Task: estimate the r2SCAN on HSE06 geometries result for interstitial Al (Al_i) in α-Al2O3 in R-3c (charge 0, spin 1/2, about C3 symmetry, nucleus: Al with 3 O at 1.81 Å, part of the defect and with the most spin) (remark: the state is in doubt).
Answer: quadrupole coupling constant C_Q(²⁷Al) 4.31 MHz and ∫(ρ↑ − ρ↓) dV over the atom's Voronoi cell 0.321 electrons

Q: What does PBEsol on HSE06 geometries give for a defect pair of H at an interstitial site and interstitial N (H_i–N_i) in wurtzite AlN (charge -1, spin 1/2, about Cs symmetry, nucleus: Al with 4 N at 1.78 to 1.89 Å, 3.33 Å from the atom with the most spin) (remark: this charge is never the stable one)?
A: The quadrupole coupling constant C_Q(²⁷Al) is 7.64 MHz and the ∫(ρ↑ − ρ↓) dV over the atom's Voronoi cell is 0.005 electrons.